- Al5PAs4 in No. 160, neutral P-site vacancy, 40-atom cell: DFT (r2SCAN) (remark: doubtful: the moment doesn't fit the electron count, so bands are partly filled on this k-mesh) cell spin magnetic moment 0.779 μ_B, maximum spin magnetic moment on a single atom 0.054 μ_B
- cubic barium chloride, Ba-site Na, 1 in 8: WC (remark: doubtful) cell spin magnetic moment 0.366 μ_B, maximum spin magnetic moment on a single atom 0.036 μ_B
- W4SSe7 in No. 156, W-site Fe (site 1 of 4), 1 in 12: DFT (LDA) (remark: doubtful) cell spin magnetic moment 2 μ_B, maximum spin magnetic moment on a single atom 1.385 μ_B
- stishovite (silica), Si-site Nb, 1 in 8: DFT (LDA) cell spin magnetic moment 1 μ_B, maximum spin magnetic moment on a single atom 0.736 μ_B
- marcasite-type iron diphosphide in No. 58, neutral P-site vacancy, 24-atom cell: DFT (r2SCAN) cell spin magnetic moment 1 μ_B, maximum spin magnetic moment on a single atom 0.358 μ_B
- Hf2PtNiGe2 in P-4m2, Au substituting for Ni, 1 in 4: DFT (PBE) (remark: doubtful) cell spin magnetic moment 0.161 μ_B, maximum spin magnetic moment on a single atom 0.017 μ_B
- diamond cubic Si in Fd-3m, neutral Si vacancy, 32-atom cell: DFT (PBE) (remark: doubtful: the moment doesn't fit the electron count, so bands are partly filled on this k-mesh) cell spin magnetic moment 0.667 μ_B, maximum spin magnetic moment on a single atom 0.043 μ_B
- MgZnO2 in No. 12, neutral Mg-site vacancy, 48-atom cell: DFT (LDA) (remark: doubtful: the moment doesn't fit the electron count, so bands are partly filled on this k-mesh) cell spin magnetic moment 0.697 μ_B, maximum spin magnetic moment on a single atom 0.076 μ_B